| formula | system | functional | remark | quadrupole coupling C_Q of ²H [MHz] | field-gradient asymmetry η |
|---|---|---|---|---|---|
| gallium zinc oxide (amorphous, 1 Ga per 5 Zn) | H atom (of a hydroxyl; nearest O at 0.975 and 2.21 Å; its O has Zn at 2.02 Å (which has 4 O), Zn at 2.06 Å (5 O), Zn at 2.06 Å (4 O)) at interstitial H (charge +1; as a hydroxyl; nearest metals Zn at 2.4 Å, Zn at 2.4 Å, Zn at 2.5 Å, Zn at 2.6 Å and Zn at 2.8 Å) | DFT-r2SCAN | such values missed their lab check, which had only other elements; a learned potential made the glass; includes a lasting rearrangement of the glass | 0.272 | 0.02 |